Task: estimate the r2SCAN+rVV10 result for the reaction Si-CH3 + H2 → Si-H + CH4 of one molecule with one Si-CH3 bond in amorphous hydrogenated silicon carbonitride (a-SiCN:H) containing 39 at.% hydrogen (Si$_{36}$N$_{22}$C$_{28}$H$_{54}$ model) (product of attack on Si (linked to 2 N, 2 C) with C leaving (linked to 3 H, 1 Si, at 107°/111°/115° to the bond), for one representative linkage of 1.87 Å) (remark: the glass is a bond-switching model).
Answer: Si(attacked)–H(attacking, from the molecule) distance 1.48 Å

Task: estimate the r2SCAN+rVV10 result for hydroxylated monoclinic ZrO$_2$($\bar{1}$11) (4.5 bridging OH per nm²) with adsorbed H$_2$S (associative (non-dissociative) adsorption at 0.75 nm⁻²) (remark: at best metastable, as a reacted form is lower in r2SCAN+rVV10).
Answer: closest bonding distance of adsorbate S to surface Zr 2.92 Å, d$_{min}$(H···O) for S-H···O hydrogen bonds donated by the adsorbate 1.97 Å and largest adsorption-induced change in S-H bond length 0.021 Å

Task: estimate the transition-state theory on optB88-vdW//r2SCAN+rVV10 result for the reaction Mo(PhEt)2 → C16H19Mo* + H* (by C-H scission, on the surface's metal atoms; Mo(PhEt)2 = bis(ethylbenzene)molybdenum) at a full inhibitor layer of 3-hexyne (bound by hexyne → C6H9* + ½ H2; 2.8 per nm²), less one molecule per cell, on clean (100) surface of TiN (1.78 nm² periodic slab, gas held at 10 Pa) (remark: not checked against measurements; an unconfirmed saddle; with estimated vibrations).
Answer: Arrhenius E$_a$ of the reaction from the adsorbed state at 250 °C 1.35 eV and log10 k$_{fwd}$ (k$_{fwd}$ in s⁻¹, adsorbed reactant) at 250 °C -0.2

Q: What does r2SCAN+rVV10 give for the reaction Mo(cht)(CO)3 → Mo(cht)(CO)2* + CO (Mo(cht)(CO)3 = tricarbonyl(cycloheptatriene)molybdenum) on AlN(0001) with a mixed 3:1 NH$_2$:NH$_3$ termination, one group on every top Al atom (lateral cell area: 1.00 nm²) (remark: the polar slab has an unscreened field)?
A: The partial charge of the reacting N atom at the transition state from Bader analysis is -1.53 e, the partial charge of the reacting Mo atom at the transition state from Bader analysis is 1.34 e and the partial charge of the reacting C atom at the transition state from Bader analysis is 1.07 e.

Task: estimate the r2SCAN meta-GGA result for an O atom (bonded to 3 In and 1 Ga; 3.60 Å from the defect) at interstitial H (charge +1; as a hydroxyl; nearest metals Zn at 2.5 Å, Ga at 2.5 Å, In at 2.6 Å, Ga at 2.7 Å and In at 2.8 Å) in non-crystalline In–Ga–Zn oxide with [In]:[Ga]:[Zn] = 2:1:1 (remark: such values missed their lab check; a learned potential made the glass).
Answer: ¹⁷O NMR quadrupolar coupling parameter C_Q -2.58 MHz and electric field gradient asymmetry parameter 0.66

Task: estimate the transition-state theory on HSE06-D3(BJ)//r2SCAN+rVV10 result for the reaction Mo(MeCp)(CO)2(NO) → Mo(MeCp)(CO)(NO)* + CO (Mo(MeCp)(CO)2(NO) = dicarbonyl(methylcyclopentadienyl)(nitrosyl)molybdenum) at a full inhibitor layer of (dimethylamino)trimethylsilane (bound by SiMe3(NMe2) + H* → SiC3H9* + C2H7N; 2.7 per nm²), less one molecule per cell, on OH-terminated amorphous Al$_2$O$_3$ (7.2 OH nm⁻²) (1.11 nm² periodic slab, gas held at 10 Pa) (remark: not checked against measurements; from a constrained structure, not a true saddle; one patch of a glass that a learned potential made; the slab has a lower form; the true top may be higher; with estimated vibrations).
Answer: log10 of the net turnover frequency in s⁻¹ at 150 °C, neglecting competing reactions -2.6, log10 of the net turnover frequency in s⁻¹ at 250 °C, neglecting competing reactions -2.7 and log10 of the net turnover frequency in s⁻¹ at 350 °C, neglecting competing reactions -2.6

Task: estimate the HSE06 on r2SCAN geometries result for an O atom (bonded to 3 In; 3.25 Å from the defect) at interstitial H (charge -1; as a hydroxyl; nearest metals Ga at 2.4 Å, Zn at 2.5 Å, In at 3.1 Å, Ga at 3.4 Å and Zn at 3.6 Å) in amorphous InGaZnO$_4$ with a low mass density of 5.53 g cm⁻³ (remark: such values missed their lab check; a learned potential made the glass; metals trap two of the electrons, and in HSE06 such forms are almost never as stable as charge +1; includes a lasting rearrangement of the glass; the sign means little, as η is near 1).
Answer: ¹⁷O NMR quadrupolar coupling parameter C_Q 3.67 MHz

Task: estimate the r2SCAN+rVV10 result for a surface O atom (bonded to 2 Si, and to Al of the adsorbate; 1.5 Å below the adsorbate-free surface's top heavy atom) beside intact adsorbed AlMe3 on amorphous SiO$_2$ with a surface Si-CH$_3$ density of 4.1 nm⁻² (θ = 0.69 nm⁻²) (remark: one small patch, and a learned potential made the glass; at best metastable, as a reacted form is lower).
Answer: minimum O–Si bond length 1.64 Å, longest O–Si bond 1.66 Å and O(surface)-Al(adsorbate) bond distance 2.11 Å

Q: What does RPBE//rev-vdW-DF2 give for SiBr$_4$ on the silicon-terminated (021) surface of C49-phase TiSi$_2$ (lattice parameters a < c < b) (remark: the same calculation in rev-vdW-DF2 missed its lab check)?
A: The E$_{ad}$ (negative = bound) is 0.22 eV and the reaction energy to form it from the gases HBr, SiH$_4$ and H$_2$ is -2.41 eV.

Task: estimate the HSE06-D3(BJ)//r2SCAN+rVV10 with a ωB97M-V cluster correction result for the etch step (*Ge)2SiF2 → the surface without it + SiF2(g) (SiF2 leaving; once the site has reacted with 1 F2; Ge in place of three of the site's Si neighbours) on F-terminated Si(100)-(2×1), one F per dimer atom (lateral cell area of 1.18 nm²) (remark: r2SCAN+rVV10 missed its lab check on desorption).
Answer: ΔE$_r$ for forming the separated products 2.84 eV and E$_{des}$ of the gaseous product 0.43 eV

Task: estimate the r2SCAN meta-GGA result for an In atom (bonded to 6 O; to 5 O without the defect; 3.78 Å from the defect) at an O vacancy (charge 0; the missing O was bonded to 1 In, 1 Ga and 2 Zn; nearest metals Ga at 1.7 Å, Zn at 1.8 Å, Zn at 1.9 Å, In at 2.6 Å and Ga at 3.3 Å) in non-crystalline In–Ga–Zn oxide with [In]:[Ga]:[Zn] = 3:1:2 (remark: such values missed their lab check, which had only other elements; a learned potential made the glass).
Answer: ¹¹⁵In nuclear quadrupole coupling constant (C_Q) 264 MHz and electric field gradient asymmetry parameter 0.68

Task: estimate the HSE06 + Boltzmann transport with a constant mean free path result for Lu$_5$Si$_3$C (P6$_3$/mcm) (crystal structure from r2SCAN) (remark: the same calculation in r2SCAN missed its lab check; a component's sign depends on the scattering that is assumed; so anisotropic that a polycrystal's value can lie far from the mean).
Answer: initial slope dρ_H/dB of the ordinary Hall resistivity for B ∥ a at 295 K (negative if electron-like) 13.5 ×10⁻¹⁰ m³/C, ordinary part of the weak-field Hall coefficient at 295 K for H//c (R$_H$ < 0 if electron-like) -11.1 ×10⁻¹⁰ m³/C and ordinary ⟨R$_H$⟩ (295 K, B → 0, orientation average) 5.29 ×10⁻¹⁰ m³/C

Task: estimate the HSE06 hybrid DFT result for Se on O's site in bixbyite In2O3 (Ia-3) (in its lowest form at each charge) (remark: not checked against measurements).
Answer: charge-state +2 relaxation volume, Fermi level pinned to the valence band edge 18.4 Å^3, relaxation volume in charge state +2 with the Fermi level at the conduction band minimum 30.3 Å^3, minimum dE_f/dε over defect orientations for biaxial tensile strain in the (001) plane, q = +2, E$_F$ at the VBM -286 meV/%, largest (most positive) strain derivative of the formation energy among defect orientations, (001) biaxial tension, charge state +2, Fermi level at the valence band maximum -53 meV/%, dE_f/dε for uniaxial stress ∥ [110] (ε > 0 in tension, q = +2, E$_F$ = E$_{VBM}$, min. over orientations) -121 meV/% and max ∂E$_{form}$/∂ε for [110] uniaxial stress, tension positive, maximum taken over orientations, charge state q = +2, ε$_F$ = VBM 11 meV/%

Task: estimate the r2SCAN+rVV10 result for initially bare cubic TaN(100), after adsorbing 1.3 F per nm² (0.77 nm² cell) (remark: the starting surface has a lower form).
Answer: ⟨q$_{Bader}$⟩, added F, CN_Ta = 1 -0.72 e and mean F-Ta bond distance for added F coordinated to 1 Ta 1.925 Å

Task: estimate the PBEsol on r2SCAN+rVV10 geometries result for La in place of Hf at the head-to-tail 90° domain wall on (011) in polar orthorhombic (Pca21) HfO2 (a twin that exchanges b and c, by the operation (a,c,b), charge -1, defect at (0.5, 0.5, 0) of the non-polar parent's cell, one defect per 74 Å² of wall, wall moving with oxygen staying in its cation tetrahedron) (remark: not checked against measurements).
Answer: barrier to domain-wall motion in the defect-free reference, same wall area 0.079 eV

Task: estimate the transition-state theory on optB88-vdW//r2SCAN+rVV10 result for the reaction aniline → NHPh* + H* (by N-H scission, on the surface's metal atoms) on Ru(0001) with a (2×2) overlayer of 0.25 ML O in hcp hollow sites (1.01 nm² periodic slab, gas held at 10 Pa) (remark: r2SCAN+rVV10 missed its lab check on sticking probabilities; assumes that the H is carried off; with estimated vibrations).
Answer: log10 of the net turnover frequency in s⁻¹ at 150 °C, neglecting competing reactions -3.4, log10 of the net turnover frequency in s⁻¹ at 250 °C, neglecting competing reactions -0.3, log10 of the net turnover frequency in s⁻¹ at 350 °C, neglecting competing reactions 0.5 and log10 of the net turnover frequency in s⁻¹ at 450 °C, neglecting competing reactions 0.3

Q: What does RPBE//r2SCAN+rVV10 give for the etch step *Hf + *OH + HF(g) → *Hf-F + H2O(g) (HF turning OH into H2O) on amorphous HfO$_2$ (6.7 OH/nm²) (lateral cell area of 1.19 nm²) (remark: not checked against measurements; a better way to the gas may need less; one patch of a glass that a learned potential made; other bonds change too)?
A: The E$_{des}$ of the gaseous product is 0.32 eV.

Q: What does r2SCAN meta-GGA give for RuAl (Pm-3m) (in tension along [100], other stresses relaxed)?
A: The lowest phonon frequency at 15% tensile strain (small-supercell wavevectors, translational modes excluded, negative if imaginary) is 1.94 THz.

Q: What does ωB97M-V//ωB97X-D3(BJ) give for the gas-phase protolysis Ru(C2H5)Cp(CO)2 + N2H4 → Ru(NH2NH)Cp(CO)2 + C2H6 (remark: this method missed its lab check on activation energies)?
A: The singlet TS enthalpy relative to isolated reactants (T = 298 K) is 222.2 kJ mol⁻¹.

Q: What does ωB97M-V/C-PCM//B3LYP-D4 give for the aqueous cleavage of the Si-N bond of Si(OSi(OH)3)(OH)2-NHSiH3 (a cluster model of nitride with silica on it) by water (3 further explicit waters, in pure water, an alternative to the lowest path found, associative path) (remark: this method missed its lab check; ωB97M-V's Si-N barriers are far below those from measured etch rates)?
A: The ΔG‡ at 25 °C (maximum rise in G from the reactants or any prior minimum) is 84.9 kJ mol⁻¹.

Task: estimate the optB88-vdW//rev-vdW-DF2 result for the reaction IrCp(CO)* → Ir(Cp)* + CO* on Ir(111) (remark: the same calculation in rev-vdW-DF2 missed its lab check).
Answer: transition-state energy relative to the adsorbed reactant 0.05 eV

Task: estimate the HISS result for a Si dangling bond (backed by three Si, a model of the Pb1 centre) near the interface of SiO$_2$ layer on Si(001) (model no. 2) (1.1 Å into the Si from interface 2, total charge 0, reaction: Si• + H2 → Si-H + H) (remark: one path at one site in one model; the released atom ends up bonded, not free; the same calculation in HSE06 missed its lab check).
Answer: formation energy of the initial state from the neutral dangling bond and gas-phase H$_2$ 0.20 eV, E$_{TS}$ − E(DB⁰) − E(H$_2$, gas) 1.40 eV, relative energy of the final state (zero: separated neutral dangling bond and H$_2$ gas molecule) 0.61 eV and reaction energy referenced to isolated reactants, with the products fully separated 1.15 eV

Task: estimate the r2SCAN+rVV10 result for a Pca2_1 Hf$_{0.5}$Zr$_{0.5}$O$_2$(001) ferroelectric capacitor with RuAl(110) top and bottom electrodes in short circuit (6 cation planes thick, ordered alloy, CsCl-type RuAl strained to fit the film, abrupt single-domain model, polarization counted from cubic fluorite, at the interface that the polarization points away from) (remark: not checked against measurements).
Answer: interfacial Zr–Ru contact density (Zr in the film, Ru in the electrode) 6.3 per nm², shortest contact distance between film Zr and electrode Ru atoms 2.72 Å, avg. contact length, film Zr to electrode Ru 3.26 Å, interfacial Hf–Ru contact density (Hf in the film, Ru in the electrode) 6.3 per nm², shortest contact distance between film Hf and electrode Ru atoms 2.76 Å and avg. contact length, film Hf to electrode Ru 3.32 Å

Q: What does TASK give for O-vacancy defect near the interface of an amorphous SiO$_2$ film on amorphous InGaZnO$_4$ (model #2) (d$_{int}$ = 2.1 Å (in a-InGaZnO$_4$, from interface #2)) (remark: one site in one model; a metastable level in HSE06; the glass itself may hold the carrier; the same calculation in HSE06 missed its lab check)?
A: The +1/0 trap level above the valence band edge of amorphous InGaZnO$_4$ is 1.66 eV.